hydroxylated α-Al2O3(0001) surface with 15.3 bridging OH groups per nm², gain peak (mostly the O-C stretch of CH3 bonded to O) in the infrared difference spectrum (after less before, reacting groups only, field normal to the surface, 20 cm-1 line width) of the step O-H* + Hf(MeCp)2Me(OMe) → O-Hf(MeCp)2(OMe)* + CH4, 1.4 nm² per periodic cell by r2SCAN+rVV10 (remark: such values missed their lab check in r2SCAN+rVV10; the product may have lower forms) => harmonic wavenumber 1128 cm-1
otherwise H-covered Si(111), band of the Si-P stretch of PH2 bonded to Si (mixed with the motion of the slab's own bonds; one mode per cell) at the reacting site after the step PH3(g) → PH2* + H* (at two neighbouring top atoms (bare Si and bare Si)), 1.2 nm² cell by rev-vdW-DF2 (remark: the product may have lower forms) => harmonic wavenumber 443 cm-1
amorphous SiO2 with 4.1 OH/nm², band of the Si-O stretch of O bonded to Hf and Si (mixed with the antisymmetric Hf-O stretch of O bonded to Hf and Si; Si-O stretch of OH bonded to Si; the lower in wavenumber of 2 such; one mode per cell) at the reacting site after the step O-H* + O-HfCl3* → (O)2HfCl2* + HCl (earlier: HfCl4 binds at O-H and loses Cl as HCl), 1.5 nm² per periodic cell by r2SCAN+rVV10 (remark: such values missed their lab check in r2SCAN+rVV10; one small patch, and a learned potential made the glass; the product may have lower forms) => harmonic wavenumber 987 cm-1
hydroxylated monoclinic HfO2(-111), with 2.3 terminal OH and 2.3 bridging OH per nm², band of the bend of OH bonded to two Hf (mixed with the Hf-O stretch of OH bonded to two Hf; the 5th highest in wavenumber of 5 such; one mode per cell) at the reacting site after the step (O)2HfCl2* + H2O → (O)2HfCl(OH)* + HCl (earlier: HfCl4 binds at O-H and loses Cl as HCl, then the grafted group loses Cl as HCl to another O-H), 1.3 nm² cell by rev-vdW-DF2 (remark: such values missed their lab check in r2SCAN+rVV10; the product may have lower forms) => harmonic wavenumber 550 cm-1
4H-carborundum, Al_Si–H_i center, 4H polytype, charge 0, Cs symmetry, local vibrational mode: the 3rd highest of 4, mostly of atoms other than the defect's H and Al, in a phonon gap by r2SCAN meta-GGA (remark: its lab check passed, but had no case like this) => harmonic wavenumber 721 cm-1
(10-10)-oriented β-Si3N4 with 4.5 NH2 and 4.5 NH surface species per nm², band of the Si-N stretch of NH2 bonded to Si (mixed with the motion of the slab's own bonds; 3 modes per cell), 1.3 nm² per periodic cell by rev-vdW-DF2 (remark: such values missed their lab check in r2SCAN+rVV10) => harmonic wavenumber (intensity-weighted mean) 841 cm-1
H/Ge(110) (H-capped everywhere but the reacting site), band of the scissor of PH2 bonded to Ge (one mode per cell) at the reacting site after the step PH3(g) → PH2* + H* (at two bonded surface atoms (bare Ge and bare Ge)), 1.4 nm² per periodic cell by rev-vdW-DF2 (remark: the product may have lower forms) => harmonic wavenumber 1044 cm-1
zinc-blende Si0.5Ge0.5, V_Si–H_i center, an ordered alloy, charge 0, Cs symmetry, local vibrational mode: the 3rd highest of 3, a bend or wag of H across its bond to Ge by r2SCAN meta-GGA (remark: a nearby empty level may soften the modes too much) => harmonic wavenumber 544 cm-1, harmonic wavenumber (64-site cell, one k-point) 512 cm-1
wurtzite aluminium nitride [P63mc, No. 186], O_N–H_i center, charge 0, Cs symmetry, local vibrational mode: the highest of 3 by PBEsol at r2SCAN's lattice => harmonic wavenumber 1868 cm-1